Computed values

When O interstitial at the asymmetric 22° (10 9̄ 1̄ 7)/(5 1̄1 6 7) grain boundary in hcp Ru (site ranked 3 of 136 from the most stable by a learned potential, 0.84 solute atoms per nm²) is calculated with GGA-PBEsol (remark: not checked against measurements; the solute changed the boundary's structure), the segregation energy from its most stable site in bulk Ru (negative if bound) is -2.52 eV.